Computed values

Within rVV10, a neutral zirconium monovacancy (13-fold site) in Zr3Te2 (I4/mmm, no. 139) (25-atom supercell) is found to have an electronic density of states near the Fermi level (within about 0.4 eV) of 0.832 states/eV per atom.